DFT results

Neutral V_Cd (site 3 of 3) in Cd₅ZnS₆ (R3) (simulation box of 24 atoms) was studied in DFT (PBEsol) (remark: doubtful: the moment doesn't fit the electron count, so bands are partly filled on this k-mesh), where its calculated widest band gap in the vicinity of the Fermi level equals 1.265 eV and its calculated ε(lowest unoccupied) − ε(highest occupied) equals 0.000 eV. Within DFT (PBEsol), HgBiAs (R3m) is found to have a Debye temperature derived from elastic moduli of 125.0 K.